Computed values

We ran PBEsol on HSE06 geometries on Al on Hf's site next to Sn on Hf's site in monoclinic HfO2 (P21/c) (charge 0, spin 1/2, about C1 symmetry, nucleus: O with 1 Al at 2.11 Å, 1 Hf at 2.28 Å and 1 Sn at 2.28 Å, with the most spin) (remark: a lower, rearranged state exists) and found that its ¹⁷O A_iso is -22.8 MHz, its anisotropic part b of the ¹⁷O hyperfine interaction (A∥ = a_iso + 2b) is -86.7 MHz, its ¹⁷O CQ is -8.05 MHz and its spin-up minus spin-down electron count in the atom's Voronoi cell is 0.602 electrons.